Computed values

Compound	System	Method	Remark	Result
β-Si3N4(0001) with 6.0 OH and 6.0 NH per nm², carrying the product of O-H* + Ru(tmm)(CO)3 → O-Ru(CO)3(tmm·H)*	reaction Ru(CO)3(tmm·H)* + H2 → Ru(CO)2(tmm·H)(H2)* + CO, 1.50 nm² cell, gas at 10 Pa	transition-state theory on r2SCAN+rVV10	not checked against measurements; a lower path may exist; the ligand could probably leave far faster unaided; the slab has a lower form	Ea(from adsorbed state, 250 °C) in the Arrhenius rate law 1.18 eV; log₁₀ of the Arrhenius prefactor for the surface reaction starting from the adsorbed state, in s⁻¹, at 250 °C 13.5; log10 k_fwd (k_fwd in s⁻¹, adsorbed reactant) at 250 °C 2.1; lg(k_rev/s⁻¹), T = 250 °C 10.4; log10 of the probability of reaction per gas-surface collision at 250 °C -10.8
pristine W(110)	reaction HfCl4 → HfCl3* + Cl* at a full inhibitor layer of butylphosphonic acid (bound by BuPO3H2 → PC4H10O3* + ½ H2; 5.4 per nm²), 1.48 nm² cell, gas at 10 Pa	transition-state theory on r2SCAN+rVV10	not checked against measurements; from a constrained structure, not a true saddle; the inhibitors move aside, over an unknown barrier; the top may be a constrained point on the way into the layer; with estimated vibrations	Ea(from adsorbed state, 250 °C) in the Arrhenius rate law 1.61 eV; log₁₀ of the Arrhenius prefactor for the surface reaction starting from the adsorbed state, in s⁻¹, at 250 °C 12.1; log10 k_fwd (k_fwd in s⁻¹, adsorbed reactant) at 250 °C -3.4; log10 of the site-normalized forward reaction rate in s⁻¹ at 250 °C, treating the reaction as irreversible -12.5
amorphous SiO2 with 4.1 OH/nm²	reaction O-H* + HfCl4 → O-HfCl3* + HCl at a full inhibitor layer of methanesulfonic acid (bound by MeSO3H + OH* → CH3SO3* + H2O; 3.4 per nm²), less one molecule per cell,, 1.45 nm² cell, gas at 10 Pa	transition-state theory on r2SCAN+rVV10	not checked against measurements; one patch of a glass that a learned potential made; the slab has a lower form; with estimated vibrations	Ea(from adsorbed state, 250 °C) in the Arrhenius rate law 0.87 eV; log₁₀ of the Arrhenius prefactor for the surface reaction starting from the adsorbed state, in s⁻¹, at 250 °C 13.1; log10 k_fwd (k_fwd in s⁻¹, adsorbed reactant) at 250 °C 4.7; lg(k_rev/s⁻¹), T = 250 °C 11.3; log10 of the probability of reaction per gas-surface collision at 250 °C -1.3
pristine Cu(111)	reaction nPrCOOH → C4H7O2* + H* (by O-H scission; nPrCOOH = butanoic acid), 0.88 nm² cell, gas at 10 Pa	transition-state theory on rev-vdW-DF2//r2SCAN+rVV10	this method missed its lab check on sticking probabilities	Ea(from adsorbed state, 250 °C) in the Arrhenius rate law 0.55 eV; log10 k_fwd (k_fwd in s⁻¹, adsorbed reactant) at 250 °C 7.6; lg(k_rev/s⁻¹), T = 250 °C 4.8; log10 of the probability of reaction per gas-surface collision at 250 °C -4.4
amorphous HfO2 with 6.7 OH/nm²	reaction OH* + EtOH → OEt* + H2O (EtOH = ethanol), 1.19 nm² cell, gas at 10 Pa	transition-state theory on r2SCAN+rVV10	this method missed its lab check on sticking probabilities; one patch of a glass that a learned potential made	Ea(from adsorbed state, 250 °C) in the Arrhenius rate law 0.46 eV; log₁₀ of the Arrhenius prefactor for the surface reaction starting from the adsorbed state, in s⁻¹, at 250 °C 13.0; log10 k_fwd (k_fwd in s⁻¹, adsorbed reactant) at 250 °C 8.6; lg(k_rev/s⁻¹), T = 250 °C 9.7; log10 of the probability of reaction per gas-surface collision at 250 °C -0.3
pristine Ru(0001)	reaction [C2H3O2]* + Ru(PhEt)(Et-chd) → [C2H3O2]Ru(PhEt)* + Et-chd (Ru(PhEt)(Et-chd) = (1-ethyl-1,4-cyclohexadiene)(ethylbenzene)ruthenium) at a full inhibitor layer of acetic acid (bound by AcOH → C2H3O2* + ½ H2; 7.6 per nm²), 1.57 nm² cell, gas at 10 Pa	transition-state theory on rev-vdW-DF2//r2SCAN+rVV10	not checked against measurements; a higher saddle may lie on the way; from a constrained structure, not a true saddle; with estimated vibrations	Ea(from adsorbed state, 250 °C) in the Arrhenius rate law 3.45 eV; log10 k_fwd (k_fwd in s⁻¹, adsorbed reactant) at 250 °C -18.3; log10 of the probability of reaction per gas-surface collision at 250 °C -34.1
amorphous Al2O3 with 7.2 OH/nm²	reaction OH* + aniline → NHPh* + H2O, 1.11 nm² cell, gas at 10 Pa	transition-state theory on optB88-vdW//r2SCAN+rVV10	r2SCAN+rVV10 missed its lab check on sticking probabilities; one patch of a glass that a learned potential made; the slab has a lower form	Ea(from adsorbed state, 250 °C) in the Arrhenius rate law 1.48 eV; log10 k_fwd (k_fwd in s⁻¹, adsorbed reactant) at 250 °C -1.7; lg(k_rev/s⁻¹), T = 250 °C 8.2; log10 of the probability of reaction per gas-surface collision at 250 °C -6.3
Si(100)-(2×1), with one H on each dimer atom	reaction Si-H* + butanal → Si-(butanal·H)*, 1.18 nm² cell, gas at 10 Pa	transition-state theory on optB88-vdW//r2SCAN+rVV10	r2SCAN+rVV10 missed its lab check on sticking probabilities	Ea(from adsorbed state, 250 °C) in the Arrhenius rate law 1.13 eV; log10 k_fwd (k_fwd in s⁻¹, adsorbed reactant) at 250 °C 0.7; lg(k_rev/s⁻¹), T = 250 °C -9.5; log10 of the probability of reaction per gas-surface collision at 250 °C -12.2
a-WO3 surface (4.1 OH nm⁻²) representing the native oxide of tungsten	reaction O-H* + HfCpCl3 → O-Hf(C5H5)Cl2* + HCl (HfCpCl3 = trichloro(cyclopentadienyl)hafnium), 1.46 nm² cell, gas at 10 Pa	transition-state theory on rev-vdW-DF2//r2SCAN+rVV10	this method missed its lab check on sticking probabilities; a lower path may exist; one patch of a glass that a learned potential made	Ea(from adsorbed state, 250 °C) in the Arrhenius rate law 0.47 eV; log10 k_fwd (k_fwd in s⁻¹, adsorbed reactant) at 250 °C 6.9; lg(k_rev/s⁻¹), T = 250 °C 11.1; log10 of the probability of reaction per gas-surface collision at 250 °C -2.6
amorphous TiO2 with 4.1 OH/nm²	reaction O-H* + Ru(EtCp)2 → O-Ru(EtCp)* + EtCpH (Ru(EtCp)2 = bis(ethylcyclopentadienyl)ruthenium) at a full inhibitor layer of acetylacetone (enol) (bound by Hacac + OH* → C5H7O2* + H2O; 2.0 per nm²), less one molecule per cell,, 1.46 nm² cell, gas at 10 Pa	transition-state theory on HSE06-D3(BJ)//r2SCAN+rVV10	not checked against measurements; one patch of a glass that a learned potential made; with estimated vibrations	Ea(from adsorbed state, 250 °C) in the Arrhenius rate law 2.54 eV; log10 k_fwd (k_fwd in s⁻¹, adsorbed reactant) at 250 °C -11.8; lg(k_rev/s⁻¹), T = 250 °C 2.7; Arrhenius activation energy for product desorption into the gas phase at 250 °C 0.89 eV; log10(k_des/s⁻¹) of the gaseous product at 250 °C 9.7; log10 of the probability of reaction per gas-surface collision at 250 °C -19.9
bare TiN(100)	reaction MoO2Br2 → MoO2Br* + Br* at a full inhibitor layer of acetylacetone (enol) (bound by Hacac → C5H7O2* + ½ H2; 3.4 per nm²), less one molecule per cell,, 1.78 nm² cell, gas at 10 Pa	transition-state theory on optB88-vdW//r2SCAN+rVV10	not checked against measurements; from a constrained structure, not a true saddle; the adsorbed precursor is ionized, so this holds only at about one per cell; the top may be a constrained point on the way into the layer; with estimated vibrations	Ea(from adsorbed state, 400 °C) in the Arrhenius rate law 0.25 eV; log10 k_fwd (k_fwd in s⁻¹, adsorbed reactant) at 400 °C 10.7
pristine Mo(110)	reaction SiMe2(nBu)(NMe2) → C8H20NSi* + H* (by C-H scission; SiMe2(nBu)(NMe2) = butyl(dimethylamino)dimethylsilane), 1.12 nm² cell, gas at 10 Pa	transition-state theory on rev-vdW-DF2//r2SCAN+rVV10	this method missed its lab check on sticking probabilities; crowded by its periodic images	Ea(from adsorbed state, 250 °C) in the Arrhenius rate law 0.30 eV; log10 k_fwd (k_fwd in s⁻¹, adsorbed reactant) at 250 °C 9.7; lg(k_rev/s⁻¹), T = 250 °C 0.8; log10 of the probability of reaction per gas-surface collision at 250 °C 0.0